Calculated properties

Compound & Space group & Case & Theory & Remark & Result \\
\hline
C$_5$H$_{10}$N$_{10}$S$_2$ & P$\bar{1}$ & - & r2SCAN+D4 & doubtful & hole mass (harmonic mean over directions) 7.785 m_e \\
ordered PbS$_{0.25}$Se$_{0.5}$Te$_{0.25}$ & P$\bar{4}$m2 & - & DFT (PBEsol) & - & formation energy -0.23 eV per atom \\
TaGeNi$_{12}$Ga$_2$ & I4/mmm & -4.5% isotropic strain within the (001) plane & r2SCAN meta-GGA & - & density of states within about 0.4 eV of the Fermi level 0.685 states/eV per atom; energy relative to the unstrained cell 39.17 meV/atom; mean in-plane stress, positive in tension -14.08 GPa \\
Y-Hf-Ir compound Y$_2$HfIr$_3$ & P4/mmm & - & DFT (PBEsol) & - & formation energy -0.83 eV per atom \\